Calculated properties

r2SCAN+rVV10 with independent particles and G0W0's gap, where absorption reaches 1 per μm predicts that monoclinic Re3Se4Br [#14] (gap: G0W0, wavelength: 589, thickness: 500) (remark: by direct transitions alone, 0.11 eV above the indirect gap) has a photon energy at which absorption reaches 1 per μm of 2.36 eV. r2SCAN with independent particles and HSE06's gap, where absorption reaches 1 per μm gives orthorhombic Sc2TiO5 [#36] (gap: HSE06, wavelength: 589, thickness: 500) (remark: by direct transitions alone, 0.06 eV above the indirect gap) a photon energy at which absorption reaches 1 per μm of 5.04 eV. r2SCAN+U with independent particles and HSE06's gap, where absorption reaches 1 per μm gives orthorhombic NaMnVO4 [#62] (gap: HSE06, wavelength: 589, thickness: 500) (remark: by direct transitions alone, 0.03 eV above the indirect gap) a photon energy at which absorption reaches 1 per μm of 3.60 eV. r2SCAN with independent particles and HSE06's gap, where absorption reaches 1 per μm gives MgSb2O6 [P42/mnm] (gap: HSE06, wavelength: 589, thickness: 500) (remark: 0.78 eV above the gap) a photon energy at which absorption reaches 1 per μm of 4.08 eV. r2SCAN with independent particles and HSE06's gap, where absorption reaches 1 per μm predicts that ilmenite-type LiNbO3 [R-3] (gap: HSE06, wavelength: 589, thickness: 500) has a photon energy at which absorption reaches 1 per μm of 5.53 eV. r2SCAN with independent particles and G0W0's gap, where absorption reaches 1 per μm gives wolframite indium tantalate [#13] (gap: G0W0, wavelength: 589, thickness: 500) (remark: by direct transitions alone, 0.24 eV above the indirect gap) a photon energy at which absorption reaches 1 per μm of 5.97 eV. r2SCAN with independent particles and HSE06's gap, where absorption reaches 1 per μm gives spinel zinc indate [#227] (gap: HSE06, wavelength: 589, thickness: 500) (remark: 0.47 eV above the gap) a photon energy at which absorption reaches 1 per μm of 3.42 eV. r2SCAN with independent particles and HSE06's gap, where absorption reaches 1 per μm gives Ag2ZnSiTe4 [I-4] (gap: HSE06, wavelength: 589, thickness: 500) a photon energy at which absorption reaches 1 per μm of 1.72 eV.